Simulation summary

r2SCAN+rVV10 gives ZrO2 (polar orthorhombic, No. 29) doped with Mg and W on 6.25% and 6.25% of the cation sites respectively (stress-free, one quasi-random Zr28Mg2W2O64 cell, uniform polarization reversal with the polar and spacer layers swapping roles) (remark: the band's highest image may be no saddle; another path to the same state is lower) a volume per cation site (at the transition state) of 36.58 Å³ and a theoretical band gap (at the transition state) of 3.40 eV.

LAK on r2SCAN+rVV10 geometries predicts that 2H-MoSe2 (P63/mmc) with Re on 4.17% of the Mo sites (6.7×10²⁰ cm⁻³) (bulk layered crystal, periodic array of neutral dopants, at the undoped r2SCAN+rVV10 lattice, no spin-orbit coupling) (remark: the same calculation in HSE06 missed its lab check) has an optical effective mass along c (undoped host with as many electrons in rigid bands) of 0.606 m_e and an optical effective mass perpendicular to c (undoped host with as many electrons in rigid bands) of 0.727 m_e.

GGA-PBEsol predicts that α-In2Se3-type monolayer Ga2Se2Te (Se-Ga-Te-Ga-Se, bottom to top) (in a form with sixfold metals and the middle anion off-centre, on its own relaxed lattice) (remark: not checked against measurements; rough, as the gap is nearly or fully closed; the gap closes away from the polar form, so it's sensitive to the k-mesh; the polar form is unstable) has an energy relative to the polar form of -16.53 meV per 5-atom cell.

LAK on r2SCAN geometries predicts that an In atom (bonded to 6 O at 2.07 to 2.54 Å) in amorphous In-Ga-O with In:Ga = 1:2 (defect-free, quenched sample 6) (remark: such values missed their lab check, which had only other elements; a learned potential made the glass) has a quadrupole coupling C_Q of ¹¹⁵In of 286 MHz.

rev-vdW-DF2 gives the reaction Ti(CH3CH(CH3)O)4(g) + 2 SiH3Cl(g) → TiSi2(s) + 4 CH3C(CH3)O(g) + 4 H2(g) + 2 HCl(g) (remark: this method missed its lab check, putting depositions too far uphill) an electronic reaction energy of 6.66 eV, a reaction free energy with each gas at 1 bar (200 °C) of 1.15 eV, a reaction free energy with each gas at 1 bar (300 °C) of 0.16 eV and a reaction free energy with each gas at 1 bar (400 °C) of -0.82 eV.

rev-vdW-DF2//r2SCAN+rVV10 gives the etch step (*Ge)(*Si)(*SiCl)GeCl + H(g) → (*Si)(*SiCl)GeHCl + *Ge• (H• breaking the Ge-Ge back bond) on Cl-terminated Si0.5Ge0.5(100)-(2×1) with one Cl per dimer atom (at a site with one Ge that starts bonded to Cl at 2.16, Si at 2.40, Si at 2.47 and Ge at 2.44 Å, whose 2.44 Å bond breaks, 1.22 nm² cell) (remark: not checked against measurements; one random arrangement of the alloy) a reaction energy (from the separated reactants to the product) of -1.02 eV.

HSE06 ΔSCF predicts that an Al atom (bonded to 3 O at 1.81 to 1.91 Å and 1 Al at 2.48 Å; 1.9 Å from the defect's centre; 5.0 Å into the amorphous Al2O3 from the interface at the C face (000-1) of 4H-SiC) at an O vacancy (charge 0; 5.3 Å into the amorphous Al2O3 from the interface at the C face (000-1) of 4H-SiC) in a stack of 4H-SiC(0001) with an overlayer of Al2O3 (remark: atoms' shifts narrowly missed their lab check; one small model of the interface; the frozen core made Al's shifts 12% off in test molecules) has a core-level Al 2p binding-energy shift (relative to the same atom without the defect) of -1.53 eV.

r2SCAN+rVV10 gives a C atom (bonded to H, 2 C and Ru; one of 7 alike) of intact adsorbed Ru(EtCp)2 on a-HfO2 with F coverage of 6.7 nm⁻² (coverage 0.84 per nm²) (remark: one small patch, and a learned potential made the glass; the surface is metastable, as it has a lower form) a bond length C-H of 1.08 Å, a bond length C-C of 1.43 Å, a bond length C-Ru of 2.19 Å and a height above the adsorbate-free surface's top heavy atom of 2.9 Å.

r2SCAN+rVV10 gives 4H-SiC(11-20), clean before adsorbing 29.8 H nm⁻² (1.07 nm² cell) (remark: a rebuilt layer, which a real surface needn't reach) a mean Bader charge (added H bonded to 1 Si) of -0.70 e and a mean H-Si bond length (added H bonded to 1 Si) of 1.490 Å.

HSE06 predicts that a Hf atom occupying an Al lattice site next to a F atom occupying an O lattice site in corundum (Al2O3) (in its lowest form at each charge) (remark: the supercell may bias an open shell's anisotropy; not checked against measurements) has a lowest principal value of the elastic dipole (positive if it expands the crystal) (charge -1, Fermi level at the valence band top) of 14.1 eV, a middle principal value of the elastic dipole (positive if it expands the crystal) (charge -1, Fermi level at the valence band top) of 25.5 eV and a highest principal value of the elastic dipole (positive if it expands the crystal) (charge -1, Fermi level at the valence band top) of 34.9 eV.

r2SCAN+rVV10 gives a shorted capacitor of polar (Pca21) Hf0.5Zr0.5O2 (001) between O-ended RuO2(100) electrodes (8 cation planes thick, ordered alloy, rutile RuO2 strained to fit the film, abrupt single-domain model, polarization counted from cubic fluorite, with 1/2 O removed and 1/2 F added for each outermost cation at its top interface, polarized away from the top interface) (remark: not checked against measurements; sensitive to spin) an electric displacement field in the film's middle of 38.4 μC/cm².

r2SCAN+rVV10 predicts that one He atom in SnO2 glass (at one cell's lowest site, centred 2.41 Å from the nearest atom of the undisturbed glass, closest contact He to O 2.47 Å) (remark: not checked against measurements; a learned potential made the glass) has a solution energy (from the free gas, negative if bound) of 0.11 eV and a zero-point correction to the solution energy of 0.05 eV.